2H-MoTe2 (P63/mmc) with Zr on 4.17% of the Mo sites (5.4×10²⁰ cm⁻³), bulk layered crystal, periodic array of neutral dopants, at the undoped r2SCAN+rVV10 lattice, site symmetry mm2, no spin-orbit coupling by TASK on r2SCAN+rVV10 geometries (remark: not checked against measurements; another form is close in energy, and other methods may prefer it) -> energy of the conduction valley at K relative to the band edge (undoped host) 0.027 eV, change on doping in the energy of the conduction valley at K relative to the band edge 0.025 eV, depth of the valence valley at K below the valence band edge (undoped host) 0.038 eV, change on doping in the depth of the valence valley at K below the valence band edge -0.039 eV